Pr6Fe13Tl (I4/mcm) by DFT-r2SCAN -> density of states at the Fermi level 0.76 per eV per atom
cubic SrHfO3 (Pm-3m) by DFT-r2SCAN -> pressure derivative of the band gap 12.3 meV/GPa, theoretical derivative of the band gap with respect to ln V -2.15 eV, theoretical logarithmic volume derivative of the minimum direct bandgap -0.47 eV, incompressibility K 175 GPa
Ta$_{2}$Sr$_{3}$O$_{8}$ (C2/c) by DFT-r2SCAN -> elastic shear modulus 39.2 GPa, modulus of elasticity in tension 103 GPa, Poisson's ratio (μ) 0.32, density ρ 6.28 g cm⁻³, incompressibility K 91.7 GPa, universal elastic anisotropy (A$_{U}$) 0.73
AuPtPdBa$_{6}$ (P$\bar{3}$1c) by DFT-r2SCAN -> average partial charge on barium by Bader partitioning 0.90 e, average partial charge on palladium by Bader partitioning -1.71 e, average partial charge on platinum by Bader partitioning -1.88 e, average partial charge on gold by Bader partitioning -1.71 e
Ir$_{3}$La$_{3}$Si$_{2}$ (Pnma) by DFT-r2SCAN -> formation energy from the elements -1.0 eV/atom
AlPO$_{4}$ (C2) by DFT-r2SCAN -> Bader volume averaged over Al sites 3.5 Å³, Bader volume averaged over P sites 2.7 Å³, Bader volume averaged over O sites 18.9 Å³
ZnCdK$_{2}$Cl$_{6}$ (R$\bar{3}$) by r2SCAN+rVV10 -> distance to the convex hull 39 meV atom⁻¹, cohesive energy of the solid 3.05 eV/atom, density ρ 3.16 g cm⁻³
Zn2MnSbO6 (P21/m) by r2SCAN+U -> density of states effective mass for electrons 3.2 m0, conduction-band effective DOS at 300 K 1.4e+20 cm^-3, energy difference from the first conduction band to the next with the same spin 1.32 eV, m$_{h}$* 4.6 m0, m$_{h}$* (DOS) 5.1 m0, effective density of states in the valence band at 300 K 2.9e+20 cm^-3
Al$_{3}$Ru$_{2}$La$_{2}$ (C2/m) by DFT-r2SCAN -> plasma energy 3.01 eV, rms band velocity at the Fermi level 3.62 ×10⁵ m/s, resistivity–mean free path product (ρλ) 22.0 ×10⁻¹⁶ Ω m², minimum unscreened plasma frequency 2.37 eV, largest principal plasma frequency 3.69 eV, best-axis ρλ 16.6 ×10⁻¹⁶ Ω m²
RbSb$_{2}$ (C2/m) by DFT-HSE06 -> theoretical minimum direct band gap 1.24 eV, theoretical E$_{gap}$ with SO coupling 0.83 eV, theoretical direct band gap with SOC 1.19 eV
Fe$_{2}$CeGeO$_{6}$ (C2/m) by r2SCAN+U -> mean Fe spin magnetic moment including the spin polarization it induces 4 μ_B
K4Eu2UGe4O16 (P-1) by DFT-r2SCAN -> saturation magnetic polarisation J$_{s}$ 0.32 T
Hf$_{3}$P$_{2}$ (Pnma) by DFT-r2SCAN -> abs. cross section per particle volume (small sphere in water, 400–700 nm) 15 μm²/μm³, abs. cross section per particle volume (small sphere in water, 700–1350 nm) 5.1 μm²/μm³
Ir$_{2}$RhW (Ama2) by DFT-r2SCAN -> average partial charge on tungsten by Bader partitioning 1.28 e, average partial charge on rhodium by Bader partitioning -0.25 e, average partial charge on iridium by Bader partitioning -0.51 e
PdRuNb$_{6}$ (I4/mmm) by DFT-r2SCAN -> absorptive part of the interband relative permittivity at 3 eV 19, absorptive part of the interband relative permittivity at 5 eV 14
Ti$_{4}$O$_{3}$N (Pm$\bar{3}$m) by DFT-r2SCAN -> density of states at the Fermi level 0.58 per eV per atom
IrNiNbMg (F$\bar{4}$3m) by DFT-r2SCAN -> theoretical E$_{gap}$ with SO coupling 0.00 eV
AuCuMnCr (I$\bar{4}$m2) by DFT-r2SCAN -> closest Cr–Au contact distance 2.74 Å, closest Mn–Cu contact distance 2.74 Å
C$_{13}$H$_{10}$N$_{2}$O$_{2}$ (P$\bar{1}$) by r2SCAN+rVV10 shifted to the HSE06 gap -> n (λ = 589 nm, E at 26° to b) 1.51, refractive index at 589 nm at 34° to the c axis 1.91, n (λ = 589 nm, E at 36° to a) 2.07
TaSrO$_{2}$N (Ima2) by DFT-HSE06 -> theoretical minimum direct band gap 1.85 eV, theoretical E$_{gap}$ with SO coupling 1.76 eV, theoretical direct band gap with SOC 1.76 eV; vs observed: TaSrO2N (I4/mcm): band gap 2.1 eV; TaSrO2N (perovskite, I4/mcm): optical gap 2.1 eV (powder, from absorption onset wavelength, diffuse reflectance)
AgRu$_{2}$La$_{6}$ (C2/m) by DFT-r2SCAN -> average partial charge on lanthanum by Bader partitioning 0.82 e, average partial charge on ruthenium by Bader partitioning -1.61 e, average partial charge on silver by Bader partitioning -1.70 e
Bi$_{2}$La$_{4}$N (I4/mmm) by r2SCAN+rVV10 -> Re(ε) at 633 nm 7.1, absorptive part ε$_{2}$ of the complex permittivity for 633 nm light 8.2
RuYBa$_{2}$O$_{6}$ (Fm$\bar{3}$m) by DFT-r2SCAN -> K$_{0}$ 149 GPa
Zn$_{2}$CuPt$_{3}$Mg$_{3}$ (P$\bar{6}$2m) by DFT-r2SCAN -> colour parameter L* 83, redness (a*) -1, yellowness (b*) 9, chroma C* 9
ZnSr$_{3}$Ge$_{2}$O$_{8}$ (P$\bar{3}$m1) by DFT-r2SCAN -> elastic shear modulus 42.6 GPa, modulus of elasticity in tension 112 GPa, Poisson's ratio (μ) 0.32, density ρ 5.25 g cm⁻³, incompressibility K 101 GPa, universal elastic anisotropy (A$_{U}$) 1.0
LaCo3 (Pmmn) by DFT-r2SCAN -> shortest Co–Co distance 2.37 Å, closest La–Co contact distance 2.87 Å
ZnBiRbF$_{6}$ (P$\bar{3}$1c) by r2SCAN shifted to the HSE06 gap with spin–orbit coupling -> refractive index n (λ → ∞) 1.54, clamped-ion dielectric permittivity ε(∞) 2.37, index of refraction n for 589 nm light 1.56, static electronic birefringence 0.046, optical birefringence at 589 nm 0.049, ν$_{d}$ 35
GaPd$_{2}$Mg$_{3}$Y$_{3}$ (P$\bar{6}$2m) by DFT-r2SCAN -> ρλ figure of merit along the worst transport axis 30.2 ×10⁻¹⁶ Ω m²
Cu$_{8}$Sc$_{3}$La (P3m1) by DFT-r2SCAN -> absorptive part of the interband relative permittivity at 3 eV 12, absorptive part of the interband relative permittivity at 5 eV 7.1
BiBa$_{3}$I$_{3}$ (Pm$\bar{3}$m) by r2SCAN with spin–orbit coupling -> spin-orbit splitting energy Δ$_{0}$ of the valence band 1.58 eV, SOC-induced valence-band spin splitting 0.00 meV, linear-in-k valence-band spin-splitting parameter 0.00 eV Å, spin splitting Δ$_{CB}$ 0.00 meV, spin-splitting parameter α of the conduction band 0.00 eV Å
NiCu$_{2}$Si (P4/mmm) by DFT-r2SCAN -> mean atomic volume 11 Å3/atom
MnP4O11 (P-1) by DFT-HSE06 -> largest unsigned sphere-projected magnetic moment among manganese sites 4.28 μ_B